[r²SCAN, with a whole hole] BaSrRuNbO6 [Fddd], element: O, hole: whole: cross-section at the first peak of the O K edge with a whole hole = 0.781 Mb